compound & space group & case & method & remark & result \\
\hline
CsHF & #12 & Cl$_{F}$ defect, 1 in 8 & DFT (PBEsol) & - & average distance from the impurity site to its closest neighbour 2.735 Å; volume change per atom 8.231 % \\
cesium tetrafluoroantimonate(III) & #5 & Br$_{F}$ defect (1-fold site), 1 in 16 & r2SCAN meta-GGA & - & average distance from the impurity site to its closest neighbour 2.655 Å; volume change per atom 5.897 % \\
Ge$_7$C & #6 & Ga$_{Ge}$ defect (site 3 of 7), 1 in 28 & r2SCAN meta-GGA & doubtful & average distance from the impurity site to its closest neighbour 2.023 Å \\
Rb2AcOsO6 & Fm-3m & Cl substituting for O, 4.17% Cl & r2SCAN meta-GGA & - & average distance from the impurity site to its closest neighbour 2.317 Å; volume change per atom 3.242 % \\
Rb$_2$PbZnF$_6$ & #225 & Cl$_{F}$ defect, 1 in 24 & r2SCAN meta-GGA & - & average distance from the impurity site to its closest neighbour 2.253 Å; volume change per atom 2.928 % \\
Ba$_2$LaRhO$_6$ & #225 & S$_{O}$ defect, 1 in 18 & r2SCAN meta-GGA & - & average distance from the impurity site to its closest neighbour 2.239 Å; volume change per atom 4.353 % \\
titanium trisulfide & #11 & Ni$_{S}$ defect (site 2 of 3), 16.7% Ni & r2SCAN+rVV10 & - & average distance from the impurity site to its closest neighbour 2.195 Å; volume change per atom 0.854 % \\
LaLuNb$_2$O$_8$ & #3 & Cl$_{O}$ defect (site 1 of 4), 1 in 16 & HSE06 hybrid DFT & doubtful: the cells may differ in a second way, such as a distortion that only some of them made, so their differences needn't come from the stated change & average distance from the impurity site to its closest neighbour 2.448 Å; volume change per atom 11.01 % \\
Rb$_2$AgCoCl$_6$ & #225 & S$_{Cl}$ defect, 1 in 24 & r2SCAN meta-GGA & - & average distance from the impurity site to its closest neighbour 2.035 Å \\
RbNa2TaSe4 & I-42m & Br substituting for Se, 1 in 16 & DFT (PBEsol) & - & average distance from the impurity site to its closest neighbour 2.541 Å \\
tetragonal lead titanate & - & As$_{O}$ defect (1-fold site), 1 in 18 & r2SCAN meta-GGA & - & average distance from the impurity site to its closest neighbour 2.388 Å \\
ordered Rb$_{0.5}$Li$_{0.5}$Br & #129 & Se$_{Br}$ defect (6-fold site), 1 in 16 & r2SCAN meta-GGA & doubtful: the cell's symmetry or starting geometry may have kept it from a lower structure & average distance from the impurity site to its closest neighbour 2.517 Å \\
Fr2CuF6 & Fm-3m & O substituting for F, 1 in 24 & r2SCAN meta-GGA & - & average distance from the impurity site to its closest neighbour 1.763 Å; volume change per atom 0.162 % \\